When the Siᵢ defect in α-quartz O₂Si (charge +3, spin 1/2, about C1 symmetry, nucleus: O with 2 Si at 1.60 to 1.64 Å, 3.02 Å from the atom with the most spin) is calculated with HSE06 hybrid DFT (remark: this charge is never the stable one), the isotropic ¹⁷O hyperfine coupling a is -27.7 MHz, the axial ¹⁷O hyperfine coupling b (A∥ = a + 2b) is -4.05 MHz, the quadrupole coupling eQVzz/h of ¹⁷O is -5.04 MHz, the field-gradient asymmetry η is 0.47, the net spin on the atom (in its Voronoi cell) is 0.037 electrons and the net s spin on the atom (in its PAW sphere) is 0.003 electrons.